Al–N bond-breaking reaction in the etching of AlN by aqueous HF2⁻ with NH4⁺, modeled by the Al(OH)2(H2O)-NHAl(OH)2(H2O) cluster, 3 further explicit waters, etchant at 1 mol/L, its parts already together, a path on which the metal first binds the new group by LC-ωPBE-D3(BJ)/SMD//B3LYP-D4 (remark: this method missed its lab check; includes the metal's uptake of water; the metal may hold too few waters; forms with a further bridge, which can be much lower, were left out) -> Gibbs energy of the product complex relative to the separated reactants (25 °C) -93.0 kJ/mol